Q: What does r²SCAN+rVV10 give for rhombohedral Sc4As3 (R-3m)?
A: The net moment is 0.0 μB per atom.

Task: estimate the r2SCAN meta-GGA result for tetragonal Ag2HfIrO5 (P42/mcm).
Answer: net moment 0.0 μB per atom

Task: estimate the r2SCAN meta-GGA result for monoclinic ZnAlN (Pm).
Answer: net moment 0.0 μB per atom

Q: What does r²SCAN+U give for rhombohedral ScMoO3 (R-3)?
A: The net moment is 0.0 μB per atom.

Task: estimate the r²SCAN+rVV10 result for orthorhombic Pb3CdZn2O6(OH)6 (Pnc2).
Answer: net moment 0.0 μB per atom

Task: estimate the r²SCAN+rVV10 result for triclinic Ag2CuSbO4 (P1) (remark: the magnetic order is undecided).
Answer: net moment 0.1 μB per atom

Task: estimate the r²SCAN+rVV10 result for MgIrAs2Se6 (P21/m).
Answer: net moment 0.0 μB per atom

Task: estimate the r2SCAN meta-GGA result for rhombohedral MgBe6C2N2 (R-3m).
Answer: net moment 0.0 μB per atom

Task: estimate the r2SCAN meta-GGA result for rhombohedral Ca3RhBi3 (R3c).
Answer: net moment 0.0 μB per atom

Task: estimate the r2SCAN meta-GGA result for VWNi2 (P21/m).
Answer: net moment 0.0 μB per atom

Q: What does DFT (PBEsol) give for monoclinic CaCO3 (calcium carbonate) (P21/c)?
A: The net moment is 0.0 μB per atom.

Q: What does HSEsol give for cubic Rb2PaNbS6 (Fm-3m)?
A: The net moment is 0.0 μB per atom.

Q: What does r²SCAN+rVV10 give for tetragonal SnNbF6 (I4/mmm)?
A: The net moment is 0.0 μB per atom.

Task: estimate the r2SCAN meta-GGA result for hexagonal WOsC (P63mc).
Answer: net moment 0.0 μB per atom

Q: What does r2SCAN meta-GGA give for trigonal GeSe2S (P3221)?
A: The net moment is 0.0 μB per atom.

Q: What does r2SCAN meta-GGA give for triclinic Ba2HfNbTe6 (P1)?
A: The net moment is 0.0 μB per atom.

Task: estimate the r2SCAN meta-GGA result for cubic Cr3Sb (Pm-3n).
Answer: net moment 0.0 μB per atom

Q: What does r2SCAN meta-GGA give for rhombohedral V3Cr3Ge2 (R3m)?
A: The net moment is 0.8 μB per atom.

Task: estimate the r2SCAN meta-GGA result for trigonal Gd3In5O12 (P-3m1).
Answer: net moment 0.0 μB per atom

Task: estimate the r2SCAN meta-GGA result for rhombohedral Ca3Ru (R-3c).
Answer: net moment 0.0 μB per atom

Q: What does HSE06 hybrid DFT give for tetragonal SrLa2MnAl2O9 (P4/nmm)?
A: The net moment is 0.0 μB per atom.

Q: What does r2SCAN meta-GGA give for orthorhombic SrF2 (strontium fluoride) (Amm2)?
A: The net moment is 0.0 μB per atom.

Q: What does r2SCAN meta-GGA give for orthorhombic Sn2C (Cmcm)?
A: The net moment is 0.0 μB per atom.

Task: estimate the r2SCAN meta-GGA result for trigonal KNaSiF6 (potassium sodium hexafluorosilicate) (P321).
Answer: net moment 0.0 μB per atom

Q: What does r2SCAN meta-GGA give for tetragonal HfNb3TeS (P4mm)?
A: The net moment is 0.0 μB per atom.

Task: estimate the r2SCAN meta-GGA result for orthorhombic La3Nb2Ge2 (Cmcm).
Answer: net moment 0.0 μB per atom

Q: What does DFT (PBEsol) give for rhombohedral CoNi2Cu2 (R-3m) (remark: the magnetic order is undecided)?
A: The net moment is 0.0 μB per atom.

Task: estimate the r²SCAN+rVV10 result for orthorhombic Ir2VO7 (Immm) (remark: the magnetic order is undecided).
Answer: net moment 0.0 μB per atom

Q: What does r2SCAN meta-GGA give for monoclinic K8Ag2MoS8 (C2)?
A: The net moment is 0.0 μB per atom.

Q: What does r2SCAN meta-GGA give for orthorhombic BaZnAl2S5 (Pna21)?
A: The net moment is 0.0 μB per atom.

Task: estimate the r2SCAN meta-GGA result for monoclinic Cs2KAu3Bi2 (P21/m).
Answer: net moment 0.0 μB per atom

Q: What does r2SCAN meta-GGA give for LiFe3Pd4Al8 (Pm-3m)?
A: The net moment is 0.1 μB per atom.